Calculations on KLiTa2O6 (R3) with HSE06 yield a computed smallest direct gap of 6.167 eV.
Calculations on layered α-LiAlO2 (+1% biaxial strain in the (0001) plane) with GW (G0W0@PBE) yield a computed smallest direct gap of 9.098 eV.